First-principles data

- TaTi2C3 (Immm): GGA-PBE maximum distance from Ti to its first-shell neighbors 2.200 Å
- HfTiS2Se2, sheet, +0.5% biaxial strain in its plane: GGA-PBE WF 5.5 eV
- Cu₂ScAlO₄ (P2/m): GGA-PBE (remark: doubtful) reciprocal of the direction-averaged inverse hole effective mass 1.260 m₀
- OsIrS₄ (P2/m): DFT-LDA volume per atom 16 Å³/atom
- ScGaMgO4 (R3m): GGA-PBE mass density 4.149 g/cc, ⟨d_NN⟩ 1.991 Å, unit-cell parameter a 3.333 Å, unit-cell parameter c 25.33 Å, ⟨d_NN⟩ (Sc site, 6-fold coordination) 2.172 Å
- InAlNAs (P3m1): r2SCAN meta-GGA formation energy from the elements -0.3 eV/atom
- HfZrTi₂O₈ (C222): PET-MAD-S 1.6 (machine-learned potential) volume per atom 13 Å³/atom
- AuCuSn₂ (P-3m1), [1-100] axis strained by +3%, remaining dimensions unchanged: PET-MAD-S 1.6 (machine-learned potential) strain energy per atom 5.915 meV atom⁻¹, uniaxial stress σ (positive in tension) 2.997 GPa
- Cd₂SeTe (P3m1): DFT-LDA (remark: doubtful: the gap is so narrow that the bands may be crossed or inverted) theoretical direct gap E_g,dir 0.101 eV
- PtMn₃ (Pm-3m): SevenNet-l3i5 (machine-learned potential) G_H 82.70 GPa, Hill-averaged Young's modulus 224.5 GPa, elastic tensor component C11 320.4 GPa, elastic tensor component C12 233.4 GPa, elastic tensor component C44 127.0 GPa, Poisson's ratio (Hill) 0.357
- Ce2TaPO8 (Cm): GGA-PBE volume per atom 12 Å³/atom
- Ge₂SSe (R-3m): GGA-PBEsol lowest ω_opt(Γ) (< 0 if imaginary) -68.27 cm⁻¹